First-principles data

Ga2PSb in P3m1 was studied in r²SCAN, where its DOS near E_F (about ±0.4 eV) equals 0.042 states/eV per atom.
Within r2SCAN+rVV10, a (001)-oriented film of HfZrO4 (thickness ≈ 8 Å, indexed as {101} in the underlying tetragonal cell, Se substituted for the outermost O) is found to have an ionization potential (IP) of 6.80 eV.
A two-dimensional (2D) nanosheet of Mo2SeS3 in Cm (1L) was studied in PBE+D3(BJ), where its ionization potential (IP) equals 5.69 eV.
A two-dimensional (2D) nanosheet of FeOCl-type HfNCl (thickness of 2 layers) was studied in PBE+D3(BJ), where its average nearest-neighbor distance equals 2.286 Å, its out-of-plane distance between the outermost atoms equals 13.64 Å and its average spacing between adjacent layers equals 8.043 Å.